Calculated properties

According to HSE06, ZnGaAlGeN4 in I-4 has an energy of formation of -0.64 eV/atom.